Calculated properties

* amorphous GaZnO_x (Ga/Zn = 1/5), Zn atom (bonded to 5 O; 2.80 Å from the defect) at an O vacancy with one H 2.1 Å away (charge -1; as H on metal; the missing O was bonded to 1 Ga and 2 Zn; the metals nearest to the vacant site are Ga at 1.4 Å, Zn at 1.7 Å, Zn at 1.7 Å, Zn at 2.9 Å and Ga at 3.2 Å): LAK on r2SCAN geometries (remark: such values missed their lab check; a learned potential made the glass; metals trap two of the electrons, and in HSE06 such forms are almost never as stable as charge +1) quadrupole coupling C_Q of ⁶⁷Zn 20.6 MHz
* amorphous InZnO_x (In/Zn = 1/5), Zn atom (bonded to 4 O at 1.93 to 2.14 Å), undefected host, quenched structure no. 5: r2SCAN with semicore states (remark: such values missed their lab check; a learned potential made the glass) quadrupole coupling C_Q of ⁶⁷Zn 31.8 MHz